Cu2InAlSe4 [I-4], biaxial ε∥ = +0.75%, (001) plane | PBEsol | lowest optical phonon at the zone centre (negative if imaginary) 57.93 cm⁻¹
Zr2AuGa [I4/mmm] | r²SCAN | phonon-limited resistivity at 300 K 35 μΩ cm
divanadium hydride [C222] | PBEsol (remark: without LO-TO splitting) | highest zone-center phonon frequency 1574 cm-1
In3P2Sb [P3m1] | LDA (remark: doubtful: it includes the strain energy of another functional's geometry) | formation energy -0.1 eV/atom
antiperovskite Sr3SnO [Pm-3m], -1.6% strain applied along the [001] axis | MACE-MPA-0+D3(BJ) (machine-learned potential) | volume 26 Å³/atom
Cs2NaHgF6 [Fm-3m], pressurized to 4 GPa | SevenNet-l3i5 (machine-learned potential) (remark: without LO-TO splitting) | highest zone-center phonon frequency 460 cm-1
ZrPtPdZn [Imm2] | PBEsol (remark: without LO-TO splitting) | highest zone-center phonon frequency 190 cm-1
In2NAs [P3m1], -3% biaxial strain in the (10-10) plane | rSCAN | density of states within about 0.2 eV of the Fermi level 0.117 states/eV per atom
InGaAlN3 [P3m1] | PBEsol | volume 12 Å³/atom
TaPt [P4/nmm] | SCAN (remark: doubtful: it includes the strain energy of another functional's geometry) | energy relative to the P4/mmm structure 67.33 meV/atom
Pb5S2Se3 [I4/mmm], +1.5% biaxial strain in the (001) plane | PBEsol | volume 28 Å³/atom
Zr2Cu3Si [R-3m] | HSE06 | density of states within about 0.2 eV of the Fermi level 0.352 states/eV per atom | spin polarisation near the Fermi level -7.04 % | largest spin moment on one atom 0.795 μB
SrCuAgGeS3Se [P1], pressurized to 2 GPa | HSE06 (remark: doubtful: this method may have relaxed the cell to another structure than the given one) | volume 22 Å³/atom
CsZn2BO3Cl2 [R32], -1.5% biaxial strain parallel to (0001), zero out-of-plane strain | HSE06 | computed smallest direct gap 6.013 eV | energy relative to the unstrained cell 4.171 meV/atom | mean in-plane stress, positive in tension -1.948 GPa
RbCuS [P6_3/mmc] | PET-OMat-S (machine-learned potential) | elastic constant C44 16.84 GPa | Poisson's ratio (Hill average) 0.253 | longitudinal speed of sound in a polycrystal 4.099 km/s | transverse speed of sound in a polycrystal 2.356 km/s | elastic Debye temperature 270.9 K
Ca6Cu2AuBi3 [Immm] | r²SCAN | formation energy -0.7 eV/atom
BaCa3Sn8 [R32] | PET-MAD-S 1.6 (machine-learned potential) | volume 33 Å³/atom
WTiZrSnS8 [P-1] | PBEsol | density of states within about 0.4 eV of the Fermi level 0.355 states/eV per atom
Mn3PtAs [P-4m2] | TM (remark: doubtful: the cell isn't fully relaxed) | formation energy 0.3 eV/atom
In2TeSe [Ima2] | HSE06 | computed band gap 0.3 eV
V2Ga3 [C2/m] | HSE06 | density of states within about 0.2 eV of the Fermi level 0.241 states/eV per atom | shear modulus (Hill average) 84.93 GPa | Young's modulus (Hill average) 211.5 GPa | Poisson's ratio (Hill average) 0.245 | longitudinal speed of sound in a polycrystal 5.896 km/s | transverse speed of sound in a polycrystal 3.426 km/s
B5PAsSb3 [R3m] | r2SCAN+rVV10 | formation energy 0.2 eV/atom
Ti3W5 [Pmm2] | r²SCAN | formation energy 0.1 eV/atom
CaZrRhAl [F-43m] | PBEsol (remark: without LO-TO splitting) | highest zone-center phonon frequency 301 cm-1